cubic NiV7 [Im-3m], Cu_Ni, sublattice concentration 1/4 by BEEF-vdW => density of states N(E) averaged over approximately EF ± 0.4 eV 1.462 states/eV per atom
monoclinic Nb7Ta2 [C2/m], Hf_Nb (site 1 of 4), sublattice concentration 1/28 by r2SCAN meta-GGA => density of states N(E) averaged over approximately EF ± 0.4 eV 1.320 states/eV per atom
MoNi5 [Cmmm], Pd substituting for Ni (site 3 of 3), 1 in 30 by r2SCAN meta-GGA => density of states N(E) averaged over approximately EF ± 0.4 eV 1.021 states/eV per atom
NaTi7Al4N4 [Aem2], far pair by r2SCAN meta-GGA => density of states N(E) averaged over approximately EF ± 0.4 eV 0.384 states/eV per atom
La6CoTe2 [P31m], Ba substituting for La (13-fold site), 1 in 18 by r2SCAN meta-GGA => density of states N(E) averaged over approximately EF ± 0.4 eV 1.026 states/eV per atom
orthorhombic RbSe2V [Fddd], v_V^0 (site 2 of 2), 32 atoms/cell by r2SCAN meta-GGA => density of states N(E) averaged over approximately EF ± 0.4 eV 0.332 states/eV per atom, spin polarization around the Fermi energy -3.06 %, total spin moment per cell 6.19 Bohr magnetons, largest local magnetic moment (spin contribution) 1.540 Bohr magnetons
tetragonal CaGa4Ti2 [I4/mmm], V_Ti^0, 28 atoms/cell by HSE06 hybrid DFT => density of states N(E) averaged over approximately EF ± 0.4 eV 0.531 states/eV per atom
Pa3As4 [I-43d], neutral As interstitial, 28-atom cell by TM => density of states N(E) averaged over approximately EF ± 0.4 eV 1.399 states/eV per atom
cubic F6PdSb [Fm-3m], Bi_Sb, sublattice concentration 1/4 by r2SCAN meta-GGA => density of states N(E) averaged over approximately EF ± 0.4 eV 0.399 states/eV per atom
cubic BRh6Ti2 [Fm-3m], Zr_Ti, sublattice concentration 1/8 by r2SCAN meta-GGA => density of states N(E) averaged over approximately EF ± 0.4 eV 0.536 states/eV per atom
tetragonal Ge4NbNi2Zr [P4mm], V_Ge^0 (site 1 of 3), 32 atoms/cell by DFT-LDA => density of states N(E) averaged over approximately EF ± 0.4 eV 0.674 states/eV per atom, total spin moment per cell 0.004 Bohr magnetons, largest local magnetic moment (spin contribution) 0.000 Bohr magnetons
trigonal CNTi3Zn [P-3m1], B_i^0, 48 atoms/cell by r2SCAN meta-GGA => density of states N(E) averaged over approximately EF ± 0.4 eV 0.421 states/eV per atom